Relaxed structures from a DFT study of interstitial C near the interface of SiO2 on 4H-SiC(1-100)

They can include metastable forms and reference structures, such as a clean host or a free molecule. Learned potentials proposed many of the starting structures, and made any amorphous part.

A periodic cell (C81H4O69Si112, charge +2), relaxed in HSE06:
266
Lattice="12.3112 0 0 0 10.0772 0 -0.1149 0.7693 25.09" pbc="T T T"
Si 7.605 5.04 0.201
Si 4.486 5.275 0.192
C 1.454 7.183 0.213
C 4.585 7.19 0.177
H 3.011 10.039 0.187
Si 1.457 5.291 0.312
C 7.608 7.101 0.321
Si 10.728 5.134 0.383
C 10.701 7.028 0.36
C 6.049 4.574 1.047
Si 2.995 2.79 1.122
C 9.124 4.556 1.149
Si 3.006 7.769 1.141
Si 12.272 2.648 1.168
Si 6.066 2.67 1.166
C 12.276 4.539 1.181
C 3.005 4.683 1.196
Si 5.99 7.812 1.223
Si 12.269 7.766 1.19
C 3.013 9.634 1.208
C 12.206 9.641 1.201
C 6.132 9.659 1.208
C 9.169 9.67 1.213
Si 9.157 2.686 1.256
Si 9.269 7.825 1.272
C 1.502 2.091 2.033
C 4.517 2.109 2.014
Si 1.473 0.2 2.062
Si 4.54 0.217 2.066
Si 7.634 0.2 2.139
Si 10.717 0.202 2.132
C 7.606 2.09 2.088
C 10.717 2.092 2.082
Si 6.077 5.215 2.912
C 3.016 7.144 2.924
C 6.092 7.116 2.925
C 12.252 7.107 2.94
Si 9.151 5.214 2.953
Si 12.259 5.205 2.966
Si 3.011 5.255 2.965
C 9.166 7.114 2.953
Si 1.485 2.712 3.829
Si 4.537 2.714 3.821
C 1.482 4.601 3.848
C 4.553 4.603 3.812
C 7.614 4.602 3.813
C 10.699 4.599 3.822
Si 1.48 7.754 3.843
Si 4.541 7.761 3.839
C 1.469 9.642 3.831
C 4.559 9.648 3.828
Si 7.623 2.71 3.86
Si 10.715 2.711 3.858
Si 10.732 7.745 3.862
Si 7.626 7.75 3.857
C 7.639 9.63 3.872
C 10.71 9.629 3.869
Si 3.011 0.192 4.727
Si 6.089 0.195 4.739
Si 12.256 0.193 4.747
C 3.012 2.086 4.706
C 6.081 2.087 4.699
C 9.173 2.086 4.725
C 12.254 2.088 4.714
Si 9.179 0.19 4.763
Si 1.477 5.231 5.632
Si 4.557 5.23 5.605
Si 7.631 5.23 5.613
Si 10.71 5.23 5.616
C 1.481 7.125 5.612
C 4.56 7.126 5.597
C 7.641 7.121 5.605
C 10.716 7.12 5.613
Si 3.012 2.71 6.487
Si 6.095 2.708 6.478
Si 9.183 2.71 6.511
Si 12.248 2.712 6.499
C 3.023 4.599 6.499
C 6.091 4.596 6.47
C 9.178 4.599 6.486
C 12.24 4.601 6.5
Si 3.023 7.747 6.508
Si 12.254 7.748 6.519
Si 6.102 7.751 6.497
Si 9.182 7.75 6.512
C 3.015 9.635 6.491
C 6.103 9.636 6.493
C 9.187 9.636 6.515
C 12.253 9.635 6.506
C 4.559 2.081 7.329
C 1.467 2.084 7.36
C 7.636 2.084 7.355
C 10.724 2.092 7.4
Si 1.477 10.268 7.394
Si 4.559 10.264 7.372
Si 7.645 10.269 7.389
Si 10.726 10.272 7.415
Si 6.096 5.228 8.247
Si 3.028 5.226 8.295
Si 9.186 5.232 8.276
Si 12.236 5.23 8.293
C 3.035 7.12 8.278
C 6.12 7.119 8.251
C 9.188 7.125 8.273
C 12.248 7.122 8.29
Si 1.461 2.701 9.136
Si 4.568 2.708 9.088
Si 7.64 2.711 9.13
C 1.464 4.591 9.149
C 7.633 4.598 9.095
C 4.572 9.618 9.127
C 7.659 9.636 9.15
Si 10.729 2.717 9.197
C 4.584 4.596 9.168
C 10.704 4.609 9.212
Si 1.488 7.747 9.164
Si 4.598 7.735 9.155
Si 7.652 7.752 9.163
Si 10.709 7.753 9.196
C 1.476 9.633 9.162
C 10.735 9.642 9.183
C 3.026 2.048 9.908
C 6.087 2.071 9.953
C 9.173 2.082 10.018
Si 3.036 10.23 10.017
Si 6.107 10.266 10.001
C -0.038 2.102 10.112
Si -0.044 10.277 10.099
Si 9.196 10.278 10.057
Si 7.63 5.237 10.845
Si 1.462 5.239 10.921
C 1.498 7.129 10.931
C 4.647 7.114 10.931
C 7.663 7.136 10.937
Si 4.629 5.221 10.985
Si 10.699 5.26 11.023
C 10.693 7.154 10.993
Si 3.014 2.701 11.608
Si 6.05 2.676 11.708
C 3.014 4.589 11.736
Si 9.191 2.686 11.793
C 6.191 4.549 11.848
C 9.103 4.565 11.775
Si 3.091 7.698 11.776
Si -0.047 7.77 11.809
Si 6.158 7.806 11.835
C 3.056 9.57 11.792
C 6.122 9.679 11.761
C 9.206 9.699 11.843
Si -0.03 2.757 11.933
C 12.248 4.654 11.924
Si 9.158 7.823 11.875
C -0.034 9.633 11.891
C 4.497 2.092 12.572
C 7.586 2.121 12.63
Si 4.575 10.282 12.647
C 1.599 2.054 12.658
C 10.717 2.093 12.714
Si 1.558 10.225 12.698
Si 7.631 10.332 12.675
Si 10.748 10.3 12.802
O 8.683 4.942 13.125
O 3.262 6.924 13.224
O 12.23 7.115 13.306
Si 2.972 5.333 13.444
Si 7.146 4.444 13.507
O 6.372 7.502 13.459
O 8.959 7.565 13.502
Si 0.071 5.521 13.605
H 10.644 2.485 13.737
O 2.115 2.531 13.934
O 7.297 2.835 13.865
Si 3.757 2.78 14.108
H 4.616 9.832 14.052
O 1.547 5.246 14.183
O 1.742 9.719 14.227
O 7.594 9.721 14.187
O 3.994 4.403 14.307
Si 7.645 8.094 14.329
O 10.826 9.853 14.381
O 6.652 5.125 14.845
O 11.37 5.129 14.795
O 4.222 2.073 15.457
Si 1.78 9 15.67
O 2.801 7.732 15.762
O 7.662 7.808 15.924
Si 11.199 9.41 15.896
O 0.254 8.537 15.964
O 11.093 3.069 16.343
Si 11.365 4.666 16.336
Si 6.129 5.155 16.364
O 5.108 6.41 16.438
O 9.983 8.636 16.595
Si 4.029 7.53 16.809
O 2.308 10.086 16.766
O 11.494 0.592 16.86
Si 4.23 2.832 16.883
O 5.51 3.782 16.944
O 2.979 3.842 17.037
O 0.473 4.91 17.116
O 10.154 5.373 17.117
O 4.664 9.031 17.053
O 7.446 5.246 17.25
Si 8.538 8.305 17.222
Si 11.727 2.049 17.417
O 0.966 2.408 17.697
Si 3.64 10.153 17.694
Si 1.57 3.911 17.789
O 4.217 1.574 17.906
Si 8.817 5.494 18
O 7.833 9.579 17.998
O 3.363 7.11 18.236
O 8.715 7.102 18.334
O 11.039 2.292 18.863
O 8.874 4.357 19.182
O 3.303 9.601 19.189
O 1.89 4.329 19.32
Si 3.529 8.039 19.542
O 9.758 9.815 19.549
Si 8.158 10.166 19.49
O 7.972 1.731 19.776
O 12.162 8.323 19.999
O 5.034 7.83 20.087
Si 8.61 3.192 20.293
Si 11.355 2.261 20.446
Si 11.045 9.431 20.432
O 2.413 7.594 20.605
O 7.245 9.281 20.567
Si 1.28 4.411 20.801
O 11.752 0.737 20.859
O 0.519 5.848 20.944
Si 0.858 7.429 20.943
O 0.208 3.223 20.983
O 9.958 2.763 21.09
Si 6.253 8.072 21.081
O 7.053 6.66 21.282
O 7.805 4.08 21.457
O 10.298 8.723 21.672
O 2.466 4.197 21.924
Si 7.892 5.553 22.101
O 9.425 6.222 22.201
O 0.633 7.969 22.461
O 5.566 8.32 22.556
Si 9.889 7.659 22.701
O 8.226 8.351 23.119
O 2.947 8.96 23.135
Si 2.729 4.528 23.478
Si 1.397 8.801 23.611
Si 4.484 8.909 23.606
O 7.462 5.533 23.693
O 0.743 10.304 23.691
O 4.977 10.468 23.749
O 4.076 5.445 23.768
O 7.633 0.807 23.939
O 10.461 0.84 23.911
O 1.438 5.432 23.902
O 10.618 8.088 24.046
H 10.644 5.505 24.056
C 7.793 8.182 24.206
Si 11.963 1.038 24.574
Si 6.143 1.102 24.597
Si 9.061 1.216 24.636
O 2.843 3.286 24.562
O 5.966 2.709 24.769
O 12.173 2.654 24.776
O 9.034 2.831 24.831

A periodic cell (C81H4O69Si112, charge +2), relaxed in HSE06:
266
Lattice="12.3112 0 0 0 10.0772 0 -0.1149 0.7693 25.09" pbc="T T T"
Si 7.605 5.031 0.203
Si 4.487 5.266 0.195
C 1.455 7.174 0.216
C 4.586 7.181 0.179
H 3.012 10.03 0.189
Si 1.458 5.282 0.314
C 7.609 7.093 0.323
Si 10.729 5.125 0.385
C 10.702 7.019 0.362
C 6.05 4.565 1.049
Si 2.996 2.781 1.124
Si 3.007 7.76 1.143
Si 12.273 2.639 1.17
Si 6.067 2.661 1.168
C 9.125 4.547 1.151
C 12.277 4.53 1.183
C 3.006 4.674 1.198
Si 5.992 7.803 1.225
Si 12.27 7.757 1.192
C 3.014 9.625 1.21
C 6.133 9.65 1.21
C 12.207 9.632 1.203
C 9.17 9.661 1.215
Si 9.158 2.677 1.258
Si 9.27 7.816 1.274
C 1.503 2.082 2.035
C 4.518 2.1 2.016
Si 1.474 0.191 2.064
Si 4.541 0.208 2.067
Si 7.635 0.191 2.142
Si 10.718 0.193 2.134
C 7.607 2.081 2.09
C 10.718 2.083 2.084
Si 6.078 5.206 2.914
C 3.017 7.135 2.926
C 6.093 7.107 2.927
C 12.253 7.098 2.942
Si 3.012 5.246 2.967
Si 9.152 5.205 2.955
Si 12.26 5.196 2.968
C 9.167 7.105 2.955
Si 1.486 2.703 3.831
Si 4.538 2.705 3.822
C 1.483 4.592 3.85
C 4.554 4.594 3.814
C 7.615 4.593 3.815
C 10.7 4.59 3.824
Si 1.481 7.745 3.845
Si 4.542 7.752 3.842
C 1.47 9.632 3.833
C 4.559 9.638 3.83
Si 7.624 2.701 3.862
Si 10.716 2.702 3.86
Si 7.627 7.741 3.859
Si 10.733 7.736 3.864
C 7.64 9.621 3.874
C 10.711 9.62 3.87
Si 3.012 0.183 4.729
Si 6.09 0.186 4.74
Si 12.257 0.184 4.749
C 3.013 2.077 4.708
C 6.082 2.077 4.7
C 9.174 2.077 4.727
C 12.255 2.079 4.716
Si 9.18 0.181 4.765
Si 1.478 5.222 5.634
Si 4.558 5.221 5.607
Si 7.631 5.221 5.615
Si 10.711 5.221 5.617
C 1.482 7.116 5.614
C 4.561 7.117 5.599
C 7.642 7.112 5.607
C 10.717 7.111 5.615
Si 3.013 2.7 6.489
Si 6.096 2.699 6.479
Si 9.184 2.701 6.513
Si 12.249 2.703 6.5
C 3.024 4.59 6.501
C 6.092 4.587 6.472
C 9.179 4.59 6.488
C 12.241 4.592 6.502
Si 3.024 7.738 6.51
Si 6.103 7.742 6.498
Si 9.183 7.741 6.514
Si 12.255 7.739 6.521
C 3.016 9.626 6.493
C 6.104 9.627 6.494
C 9.188 9.627 6.517
C 12.254 9.626 6.508
C 4.559 2.072 7.331
C 1.468 2.075 7.362
C 7.637 2.075 7.356
C 10.725 2.083 7.401
Si 1.478 10.259 7.396
Si 4.56 10.255 7.374
Si 7.646 10.259 7.391
Si 10.727 10.263 7.417
Si 6.097 5.219 8.249
Si 3.029 5.217 8.297
Si 9.187 5.223 8.278
Si 12.237 5.221 8.295
C 3.036 7.111 8.28
C 6.121 7.11 8.252
C 9.189 7.116 8.275
C 12.249 7.113 8.292
Si 1.462 2.692 9.138
Si 4.569 2.699 9.09
Si 7.641 2.702 9.132
C 7.633 4.589 9.096
C 4.573 9.609 9.128
Si 10.73 2.708 9.199
C 1.465 4.582 9.151
C 4.584 4.587 9.169
C 10.706 4.599 9.213
Si 1.489 7.738 9.166
Si 4.599 7.726 9.156
Si 7.653 7.743 9.164
Si 10.71 7.744 9.197
C 1.477 9.624 9.163
C 7.66 9.627 9.151
C 10.736 9.633 9.185
C 3.027 2.039 9.91
C 6.088 2.062 9.954
C 9.174 2.073 10.02
Si 3.037 10.221 10.019
Si 6.108 10.257 10.002
C -0.037 2.093 10.113
Si -0.043 10.268 10.1
Si 9.197 10.269 10.059
Si 7.631 5.228 10.847
Si 1.463 5.23 10.922
C 1.499 7.12 10.933
C 4.648 7.105 10.933
C 7.664 7.127 10.938
Si 4.63 5.212 10.986
Si 10.7 5.251 11.024
C 10.694 7.145 10.995
Si 3.015 2.692 11.609
Si 6.051 2.667 11.709
C 3.015 4.58 11.738
Si 9.192 2.677 11.794
C 6.192 4.54 11.849
C 9.104 4.556 11.776
Si 3.092 7.689 11.778
Si -0.046 7.761 11.81
Si 6.159 7.797 11.836
C 3.057 9.56 11.794
C 6.122 9.67 11.762
C 9.207 9.69 11.845
Si -0.029 2.748 11.935
C 12.249 4.645 11.926
Si 9.158 7.814 11.877
C -0.033 9.623 11.892
C 4.498 2.083 12.574
C 7.586 2.112 12.631
Si 4.576 10.273 12.648
C 1.6 2.045 12.659
C 10.717 2.084 12.715
Si 1.559 10.216 12.7
Si 7.632 10.323 12.676
Si 10.749 10.291 12.803
O 8.684 4.933 13.127
O 3.263 6.914 13.226
O 12.231 7.106 13.307
Si 2.973 5.324 13.445
Si 7.147 4.435 13.507
O 6.372 7.494 13.46
O 8.96 7.556 13.503
Si 0.072 5.512 13.607
H 10.645 2.475 13.739
O 2.116 2.521 13.935
O 7.298 2.826 13.866
Si 3.758 2.771 14.109
H 4.617 9.823 14.053
O 1.548 5.237 14.185
O 1.743 9.709 14.229
O 7.595 9.712 14.188
O 3.995 4.394 14.308
Si 7.646 8.085 14.33
O 10.827 9.844 14.382
O 6.651 5.116 14.845
O 11.371 5.12 14.797
O 4.224 2.064 15.458
Si 1.782 8.99 15.671
O 2.803 7.723 15.763
O 7.663 7.8 15.925
Si 11.2 9.401 15.898
O 0.255 8.528 15.966
O 11.094 3.061 16.346
Si 11.367 4.658 16.338
Si 6.131 5.145 16.365
O 5.11 6.401 16.442
O 9.984 8.627 16.596
Si 4.03 7.52 16.811
O 2.31 10.076 16.767
O 11.494 0.583 16.862
Si 4.233 2.822 16.885
O 5.513 3.772 16.945
O 2.982 3.833 17.041
O 0.476 4.901 17.116
O 10.159 5.366 17.121
O 4.666 9.021 17.055
O 7.451 5.235 17.247
Si 8.539 8.296 17.223
Si 11.729 2.04 17.419
O 0.968 2.398 17.697
Si 3.642 10.144 17.695
Si 1.572 3.901 17.791
O 4.22 1.564 17.907
Si 8.819 5.484 18.002
O 7.835 9.57 18
O 3.364 7.101 18.238
O 8.715 7.093 18.335
O 11.042 2.284 18.866
O 8.874 4.348 19.184
O 3.305 9.592 19.191
O 1.89 4.319 19.323
Si 3.53 8.029 19.544
Si 8.159 10.157 19.491
O 9.759 9.807 19.552
O 7.973 1.722 19.778
O 12.163 8.314 20.001
O 5.035 7.82 20.089
Si 8.611 3.183 20.295
Si 11.356 2.252 20.448
Si 11.046 9.422 20.434
O 2.414 7.585 20.607
O 7.245 9.272 20.569
Si 1.281 4.401 20.804
O 11.753 0.728 20.861
O 0.52 5.839 20.946
Si 0.859 7.42 20.946
O 0.209 3.214 20.987
O 9.959 2.754 21.092
Si 6.254 8.063 21.083
O 7.054 6.651 21.284
O 7.806 4.071 21.459
O 10.298 8.714 21.674
O 2.467 4.188 21.926
Si 7.892 5.544 22.103
O 9.426 6.213 22.204
O 0.634 7.96 22.463
O 5.567 8.311 22.558
Si 9.889 7.651 22.703
O 8.227 8.343 23.121
O 2.948 8.951 23.137
Si 2.73 4.519 23.48
Si 1.398 8.792 23.613
Si 4.485 8.9 23.609
O 7.462 5.524 23.695
O 0.744 10.295 23.694
O 4.077 5.436 23.77
O 4.978 10.459 23.751
O 7.634 0.798 23.941
O 10.462 0.831 23.913
O 1.439 5.423 23.904
O 10.618 8.08 24.048
H 10.646 5.496 24.058
C 7.794 8.173 24.208
Si 11.964 1.029 24.576
Si 6.144 1.093 24.599
Si 9.062 1.207 24.638
O 2.844 3.277 24.565
O 12.174 2.645 24.778
O 5.967 2.7 24.772
O 9.035 2.822 24.834

A periodic cell (C81H4O69Si112, charge +1, net moment 1 μB), relaxed in HSE06:
266
Lattice="12.3112 0 0 0 10.0772 0 -0.1149 0.7693 25.09" pbc="T T T"
Si 7.631 5.132 0.215
Si 4.511 5.274 0.199
C 1.465 7.178 0.226
C 4.6 7.186 0.179
H 3.025 10.03 0.191
Si 1.47 5.287 0.32
C 7.644 7.096 0.332
Si 10.737 5.131 0.387
C 10.711 7.022 0.368
Si 3.012 2.784 1.13
C 6.072 4.577 1.057
Si 3.029 7.76 1.138
Si 12.283 2.642 1.175
Si 6.085 2.679 1.163
C 9.14 4.548 1.161
C 12.29 4.532 1.188
C 3.021 4.676 1.2
Si 6.067 7.773 1.199
Si 9.223 7.775 1.231
Si 12.268 7.756 1.191
C 3.028 9.627 1.213
C 6.144 9.647 1.209
C 12.218 9.633 1.208
C 9.18 9.653 1.212
Si 9.171 2.692 1.26
C 1.516 2.084 2.04
C 4.534 2.104 2.018
Si 1.485 0.191 2.061
Si 4.564 0.206 2.058
Si 7.647 0.189 2.129
Si 10.718 0.187 2.127
C 7.621 2.083 2.09
C 10.73 2.081 2.09
Si 6.09 5.212 2.91
C 3.029 7.137 2.928
C 6.098 7.11 2.938
C 12.263 7.099 2.947
Si 3.026 5.249 2.966
Si 9.164 5.212 2.951
Si 12.27 5.198 2.966
C 9.18 7.11 2.957
Si 1.497 2.704 3.83
Si 4.551 2.707 3.817
C 4.565 4.595 3.818
C 7.627 4.593 3.82
C 10.713 4.591 3.829
Si 1.491 7.746 3.839
Si 4.559 7.752 3.836
C 1.481 9.633 3.835
C 4.571 9.64 3.83
Si 7.636 2.703 3.855
Si 10.727 2.702 3.856
C 1.495 4.594 3.853
Si 7.639 7.738 3.85
Si 10.733 7.733 3.855
C 7.651 9.622 3.872
C 10.721 9.62 3.872
Si 3.025 0.184 4.722
Si 6.103 0.186 4.733
Si 12.266 0.183 4.742
C 3.025 2.078 4.71
C 6.094 2.079 4.702
C 9.185 2.078 4.729
C 12.266 2.08 4.719
Si 9.189 0.181 4.758
Si 1.489 5.224 5.631
Si 4.568 5.224 5.603
Si 7.642 5.223 5.609
Si 10.722 5.223 5.614
C 1.492 7.118 5.616
C 4.57 7.12 5.603
C 7.653 7.114 5.61
C 10.728 7.113 5.617
Si 3.024 2.702 6.485
Si 6.107 2.701 6.474
Si 9.194 2.703 6.507
Si 12.26 2.705 6.497
C 3.034 4.592 6.504
C 6.102 4.589 6.474
C 9.189 4.592 6.491
C 12.252 4.594 6.505
Si 3.034 7.739 6.506
Si 6.114 7.743 6.494
Si 9.193 7.742 6.509
Si 12.263 7.74 6.516
C 3.026 9.628 6.493
C 6.114 9.629 6.494
C 9.198 9.629 6.517
C 12.264 9.628 6.508
C 4.571 2.074 7.332
C 1.479 2.076 7.364
C 7.648 2.076 7.358
C 10.735 2.085 7.403
Si 1.488 10.26 7.391
Si 4.571 10.257 7.369
Si 7.656 10.261 7.386
Si 10.737 10.264 7.411
Si 6.108 5.221 8.245
Si 3.038 5.219 8.294
Si 9.196 5.225 8.274
Si 12.247 5.223 8.292
C 3.045 7.113 8.283
C 6.131 7.112 8.254
C 9.199 7.118 8.277
C 12.259 7.115 8.294
Si 1.472 2.694 9.135
Si 4.579 2.7 9.086
Si 7.651 2.704 9.128
C 7.643 4.591 9.098
C 4.583 9.611 9.128
Si 10.74 2.71 9.195
C 1.475 4.584 9.153
C 4.594 4.589 9.171
C 10.715 4.601 9.215
Si 1.498 7.74 9.164
Si 4.608 7.728 9.153
Si 7.663 7.745 9.161
Si 10.719 7.745 9.194
C 1.486 9.626 9.163
C 7.67 9.629 9.151
C 10.746 9.634 9.184
C 3.038 2.041 9.91
C 6.097 2.064 9.955
C 9.184 2.075 10.02
Si 3.047 10.222 10.015
Si 6.117 10.259 9.999
C -0.027 2.095 10.113
Si -0.034 10.269 10.096
Si 9.206 10.27 10.055
Si 7.64 5.23 10.845
Si 1.471 5.232 10.921
C 1.508 7.122 10.934
C 4.658 7.108 10.933
C 7.673 7.129 10.939
Si 4.639 5.215 10.984
Si 10.708 5.253 11.023
C 10.703 7.147 10.996
Si 3.025 2.695 11.607
Si 6.06 2.67 11.707
C 3.024 4.582 11.738
Si 9.201 2.68 11.792
C 9.113 4.558 11.778
Si 3.101 7.691 11.775
Si -0.038 7.762 11.81
Si 6.168 7.8 11.835
C 3.066 9.563 11.793
C 6.131 9.672 11.761
C 9.216 9.693 11.844
Si -0.021 2.75 11.931
C 6.2 4.543 11.851
C -0.055 4.647 11.928
Si 9.167 7.816 11.875
C -0.025 9.625 11.891
C 4.506 2.086 12.574
C 7.595 2.114 12.631
Si 4.584 10.275 12.646
C 1.609 2.048 12.656
C 10.726 2.086 12.715
Si 1.567 10.22 12.695
Si 7.641 10.326 12.673
Si 10.758 10.292 12.801
O 8.692 4.935 13.13
O 3.273 6.916 13.224
O 12.237 7.106 13.309
Si 2.981 5.326 13.443
Si 7.154 4.437 13.508
O 6.381 7.498 13.461
O 8.968 7.56 13.503
Si 0.079 5.512 13.609
H 10.655 2.477 13.738
O 2.123 2.524 13.933
O 7.307 2.828 13.867
Si 3.764 2.773 14.109
H 4.625 9.827 14.051
O 1.557 5.241 14.185
O 1.747 9.721 14.227
O 7.604 9.716 14.187
O 4.001 4.397 14.309
Si 7.655 8.09 14.331
O 10.834 9.845 14.38
O 6.656 5.115 14.847
O 11.384 5.119 14.805
O 4.226 2.068 15.459
O 2.812 7.731 15.742
Si 1.788 8.996 15.666
O 7.67 7.806 15.925
Si 11.207 9.403 15.897
O 0.263 8.53 15.96
Si 11.371 4.658 16.349
O 11.097 3.062 16.358
Si 6.135 5.148 16.368
O 5.109 6.4 16.44
O 9.992 8.625 16.591
Si 4.027 7.521 16.804
O 2.317 10.077 16.765
O 11.503 0.586 16.854
Si 4.235 2.823 16.888
O 5.516 3.773 16.944
O 2.986 3.833 17.048
O 4.668 9.019 17.049
O 0.48 4.9 17.127
O 10.159 5.368 17.122
O 7.453 5.242 17.249
Si 8.546 8.304 17.227
Si 11.733 2.038 17.43
O 0.974 2.397 17.698
Si 3.647 10.139 17.698
Si 1.576 3.9 17.805
O 4.225 1.561 17.906
Si 8.821 5.487 18.011
O 7.85 9.586 17.99
O 3.329 7.105 18.214
O 8.719 7.098 18.333
O 11.052 2.271 18.876
O 8.873 4.346 19.183
O 3.308 9.585 19.188
O 1.896 4.312 19.334
Si 3.523 8.015 19.534
Si 8.156 10.159 19.499
O 9.752 9.801 19.567
O 7.974 1.728 19.787
O 5.044 7.784 20.017
O 12.14 8.306 20.032
Si 8.606 3.194 20.315
Si 11.355 2.241 20.464
O 7.215 9.268 20.537
Si 11.019 9.406 20.484
O 2.405 7.58 20.594
Si 1.286 4.396 20.821
O 11.738 0.72 20.883
O 0.217 3.202 20.989
O 0.526 5.831 20.955
Si 0.851 7.417 20.965
O 9.962 2.763 21.095
Si 6.236 8.046 21.054
O 7.031 6.638 21.274
O 7.808 4.086 21.467
O 10.264 8.719 21.713
O 2.474 4.181 21.936
Si 7.885 5.562 22.132
O 9.403 6.239 22.221
O 0.656 7.96 22.476
O 5.476 8.305 22.475
Si 9.756 7.707 22.769
O 8.189 8.348 23.133
O 2.949 8.977 23.156
Si 2.744 4.52 23.492
Si 1.405 8.798 23.628
Si 4.494 8.905 23.609
O 7.447 5.533 23.713
O 0.749 10.301 23.698
O 5.001 10.461 23.737
O 4.092 5.43 23.776
O 10.476 0.845 23.913
O 7.652 0.855 23.926
O 1.453 5.425 23.909
H 10.656 5.487 24.065
O 10.628 8.079 24.055
C 7.486 8.393 24.144
Si 11.972 1.032 24.583
Si 6.159 1.093 24.601
Si 9.076 1.218 24.645
O 2.852 3.275 24.571
O 12.191 2.648 24.785
O 5.965 2.702 24.776
O 9.066 2.833 24.84
